Simulation summary

Ti3Ta4NbC4 in P3m1 | optB86b-vdW (remark: doubtful: it includes the strain energy of another functional's geometry) | energy of formation: -0.65 eV per atom
hexagonal trinickel carbide in P6₃22 | HSE06 (remark: doubtful: it includes the strain energy of another functional's geometry) | energy of formation: 0.13 eV per atom [lab value: Ni3C (R-3c): formation enthalpy = 9.2 kcal/mol, or 0.0997 eV/atom (298 K)]
hexagonal BaAs in P6̄2m | SCAN (remark: doubtful: it includes the strain energy of another functional's geometry) | energy of formation: -1.26 eV per atom
WPtCu in P4/nmm | BEEF-vdW (remark: doubtful: it includes the strain energy of another functional's geometry) | energy of formation: -0.12 eV per atom